[r²SCAN] TiNbSn2Sb2 (space group P4mm, #99): V/N = 21.9 Å3/atom